Calculations on trigonal Ga7AlTe3Se5 [P3m1] with MN15 yield a theoretical smallest direct gap of 2.616 eV.
Calculations on beta-acetonitrile (C2H3N) with DD-PBE0 yield a theoretical smallest direct gap of 10.98 eV.
Calculations on rhombohedral ZnO [R3m] with HSE06 yield a theoretical smallest direct gap of 2.447 eV. In experiments on ZnO (P63mc), the band gap is 3.4 eV (0 K).
Calculations on Mg2PN3 [Cmc21] (+2.4% biaxial strain in the (100) plane) with DD-r2SCANH yield a theoretical smallest direct gap of 6.726 eV.
Calculations on rhombohedral Na4HgP2 [R-3m] (under uniaxial strain of -1.5% in the [0001] direction) with PBEsol+D3(BJ) yield a theoretical smallest direct gap of 1.183 eV.
Calculations on CuAl3P2S2 [P-4m2] (on the lattice of CuAl3P2Se2) with LDA yield a theoretical smallest direct gap of 1.192 eV.
With PBEsol, we obtain for tetragonal Ca3Sc2O6 [I4/mmm] (using the Ca3Al2O6 cell parameters) a theoretical smallest direct gap of 2.965 eV.
Calculations on HgMg4S3Se2 [Imm2] with HSE06 yield a theoretical smallest direct gap of 2.810 eV.